Calculated properties

compound  space group  case  theory  remark  ionization energy [eV]
Mg2La2Sb2N  I4/mmm  (100) surface, 9.1 Å film  DFT (r2SCAN)  -  3.4
(100)-oriented Al₂BP₂As surface  I4̄m2  7.3-Å-thick slab  hybrid DFT (HSE06)  -  5.4
(110)-oriented BaGeAs₂ surface  I4̄2d  10.5-Å-thick slab  DFT (LDA)  -  4.2
Ta₂W₃S₈Se₂  Cm  sheet, 1 monolayer  r2SCAN+D3(BJ)  -  5.8
(100)-oriented Fr₅HF₄ surface  I4/m  9.7-Å-thick slab  hybrid DFT (HSE06)  -  3.5
(100)-oriented SrV₃O₈ surface  C2/m  4.3-Å-thick slab  r2SCAN+SOC  -  6.0
(112̄0)-oriented ordered In₀.₅Al₀.₅Sb₀.₅As₀.₅ surface  P3m1  17.3-Å-thick slab  DFT (LDA)  -  5.0
(112̄0)-oriented KTlAu₂Te₂ surface  P3̄m1  11.6-Å-thick slab  hybrid DFT (HSE06)  -  4.8
BiSbSeTe₂  Cm  sheet, 2-layer  r2SCAN+rVV10  doubtful  5.7
(100)-oriented Cs₂OsCl₅Br surface  I4mm  10.9-Å-thick slab  hybrid DFT (HSE06)  -  6.2
Ga3AlBAs5  Imm2  (100) surface, 7.7 Å film  hybrid DFT (HSE06)  -  5.2
(110)-oriented chalcopyrite In₀.₅Ga₀.₅Sb surface  -  13.4-Å-thick slab  HSE03  -  4.7
(100)-oriented Rb₃AuI₂ surface  I4/mmm  5.1-Å-thick slab  hybrid DFT (HSE06)  -  5.2
Hg3Se2Te  Cc  (010) surface, 6.7 Å film  DFT (r2SCAN)  -  5.3
(010)-oriented ordered Hg₀.₇₅Zn₀.₂₅S surface  Cm  4.0-Å-thick slab  DFT (r2SCAN)  -  5.9
CaMnCl₄  -  sheet  DFT (r2SCAN)  -  7.1